{"formula": "CsCeCrO4", "sg": "Imma", "xc": "r2SCAN+U", "mean electron effective mass [electron masses]": 48.00}
{"formula": "PbC4NH5S2", "sg": "P-1", "xc": "r2SCAN", "mean electron effective mass [electron masses]": 1.30}